DFT results

compound; system; theory; remark; result
a-Al2O3 (7.2 OH/nm²); tetrakis(dimethylamido)molybdenum adsorbed, 1.11 nm² surface unit cell; HSE06-D3(BJ)//r2SCAN+rVV10; "not checked against measurements; a lower, reacted state exists; a structure isn't fully relaxed; one patch of a glass that a learned potential made; the slab has a lower form"; molecular E_ads, negative for exothermic adsorption -1.42 eV
CH3 adsorbed on the Mo (110) facet; -; rev-vdW-DF2; -; "ΔZPE of adsorption 0.1 eV; q_Bader(ads) -0.51 e; ΔΦ upon adsorption (1 adsorbate per 1.12 nm²) -0.27 eV; highest harmonic wavenumber of the adsorbate 2803 cm^-1"
Pca2₁ ZrO2 with 6.25% Sc on cation sites, compensated by vacancies on 1.56% of O sites; biaxially strained (0%) (111) film, single Zr30Sc2O63 SQS, coherent polarization reversal, O-crossing path through Pbcm (cation planes traversed); DFT-LDA; not checked against measurements; "ferroelectric switching barrier 137.7 meV per formula unit; energy difference between the reversed and initial states at fixed dopant positions 1.4 meV per formula unit; spontaneous polarization P_s (half the switched charge along c) 66.4 μC cm⁻²"
amorphous oxide with a metal composition of In:Ga:Zn = 3:1:1; "O atom (neighbours In at 2.18 Å (which has 5 O), In at 2.22 Å (5 O), In at 2.36 Å (6 O), In at 2.39 Å (5 O); 2.61 Å from the defect) at an O vacancy holding one H (charge +1; as H on metal; the missing O was bonded to 3 In and 1 Ga; nearest metals Ga at 2.0 Å, In at 2.3 Å, In at 2.4 Å, In at 2.5 Å and In at 2.9 Å)"; HSE06 ΔSCF on r2SCAN geometries; "not checked against measurements; a learned potential made the glass; without the cell's charged background, about 0.2 eV higher per unit of positive charge"; O 1s XPS binding energy shift vs. the mean over O atoms in the defect-free film -0.23 eV
MoO2I2* on Si-terminated Mo5Si3(110); -; optB88-vdW//rev-vdW-DF2; the same calculation in rev-vdW-DF2 missed its lab check; "adsorption energy E_ads (negative = bound) -3.36 eV; formation energy w.r.t. Mo(s) + HI(g) + H2O(g) + H2(g) -4.27 eV"
zinc selenide; Si_Se defect; r2SCAN with HSE06 band edges; "a further charge may be stable; a charge may not be stable"; maximum stable charge state 4 e
vapor-phase elimination of atomic H from SnH2Cl to give SnHCl; -; CCSD(T)//ωB97X-D3(BJ); not checked against measurements; BDE(0 K) 1.55 eV
sinoite (disilicon dinitride oxide); P_Si defect, charge -1, atom: O with 1 P at 1.61 Å and 1 Si at 1.65 Å, 1.6 Å from the defect; PBEsol ΔSCF on r2SCAN geometries; such values missed their lab check; ΔBE(O 1s) vs. defect-free bulk -0.55 eV